{"compound": "SrPd3B (strontium palladium boride)", "space_group": "Imma", "method": "GAM", "formation energy [eV per atom]": -0.24}
{"compound": "Sc5LaSiSe3S2", "space_group": "Cm", "method": "GGA-PBEsol", "formation energy [eV per atom]": -1.67}
{"compound": "SnZn4GeO8", "space_group": "C2/m", "method": "HSE06", "formation energy [eV per atom]": -1.63}
{"compound": "TaTiNbW4Cr", "space_group": "R-3m", "system": "R-3m order with 0% unlike pairs", "method": "OFR2", "remark": "doubtful: it includes the strain energy of another functional's geometry", "formation energy [eV per atom]": 0.03}
{"compound": "HfZrVSe6", "space_group": "P312", "method": "PET-OMat-S (machine-learned potential)", "remark": "doubtful: it includes the strain energy of another functional's geometry", "formation energy [eV per atom]": -1.08}
{"compound": "Sn2STe", "space_group": "Amm2", "method": "rev-vdW-DF2", "formation energy [eV per atom]": -0.37}
{"compound": "Hf4Ni3Au", "space_group": "Pm", "method": "HSE06", "formation energy [eV per atom]": -0.45}
{"compound": "Pb2Sn2S3Te", "space_group": "Cm", "method": "LDA", "remark": "doubtful: it includes the strain energy of another functional's geometry", "formation energy [eV per atom]": -0.50}
{"compound": "C22H15F2O6P", "space_group": "P1", "method": "PBEsol+D3(BJ)", "remark": "doubtful: it includes the strain energy of another functional's geometry", "formation energy [eV per atom]": -0.29}
{"compound": "YMn2C2 (yttrium manganese carbide)", "space_group": "I4/mmm", "system": "ferromagnetically ordered", "method": "r²SCAN", "remark": "doubtful: it relaxed to a cell whose proportions differ from the given one's by over 8%", "formation energy [eV per atom]": -0.22}
{"compound": "Mg2NiAg", "space_group": "Fm-3m", "method": "SCAN", "formation energy [eV per atom]": -0.16}
{"compound": "VPt4Ni3Si4 (vanadium platinum nickel silicide)", "space_group": "Pm", "method": "BEEF-vdW", "remark": "doubtful: it includes the strain energy of another functional's geometry", "formation energy [eV per atom]": -0.55}
{"compound": "CoCs2SeSF", "space_group": "Cm", "method": "HSE06", "formation energy [eV per atom]": -1.27}
{"compound": "intermetallic RuCrCoGa", "space_group": "F-43m", "method": "LDA", "formation energy [eV per atom]": -0.12}
{"compound": "intermetallic MgV4Co5", "space_group": "P4/mmm", "method": "SevenNet-0 (machine-learned potential)", "formation energy [eV per atom]": -0.11}
{"compound": "Zr2TiNi4Si4 (zirconium titanium nickel silicide)", "space_group": "Imm2", "method": "GGA-PBEsol", "formation energy [eV per atom]": -0.93}